Y2OIBr (C2/m) / r2SCAN+D3(BJ) / E_form: -2.51 eV atom⁻¹
Sb₆Se₄Te₅ (C2/m), nanosheet, 2 layers / TASK / ionization potential: 4.68 eV
manganese copper telluride MnCu₃Te₄ (P4̄3m), neutral missing Cu atom (v_Cu), 32-atom cell / LDA / average DOS within approximately ±0.4 eV of the Fermi level: 0.525 states/eV per atom / DOS spin polarization near EF: 42.49 % / net spin magnetization integrated over the cell: 7.363 Bohr magnetons / maximum spin magnetic moment on a single atom: 2.701 Bohr magnetons
intermetallic Hf₄CuGa (P4/mcc) / r2SCAN / cell parameter a: 6.607 Å / unit-cell edge length c: 5.243 Å
OsHCl₆ (C2/m), Tc substituting for Os (Tc_Os), 1 in 4 / rVV10 / computed widest gap in the density of states around EF: 0.352 eV / computed E_LUMO − E_HOMO: 0.033 eV
InBi (P63mc), (11-20) surface, 9.5 Å film / SOGGA / CBM depth below vacuum: 3.83 eV
rubidium yttrium scandium sulfide Rb₂YScS₄ (P3̄m1), (112̄0)-oriented surface, 7.8 Å film / PET-OMat-S (machine-learned potential) / γ_surf: 0.43 J/m^2
Sc4IrCu2Al (R-3m) / LDA / computed band gap: 0.00 eV
intermetallic Zr₈Sn (I4/mmm), (110)-oriented surface, 6.8 Å film / r2SCAN / computed band gap: 0.00 eV
SrGeV₂O₈ (C2/m), (100)-oriented surface, 12.6 Å film / HSEsol / computed Eg^dir: 2.594 eV
intermetallic Ba₂PtCu (R3m), (112̄0)-oriented surface, 8.9 Å film / r2SCAN / average distance from each atom to its closest neighbor: 2.821 Å / distance between the top and bottom atomic planes of the slab: 6.759 Å / smallest interatomic separation: 2.498 Å
HfTi₂C₂N (P3m1), neutral antisite N on the C sublattice (N_C) (next to 6 Ti), 54-atom cell / r2SCAN+rVV10+SOC / average DOS within approximately ±0.4 eV of the Fermi level: 0.225 states/eV per atom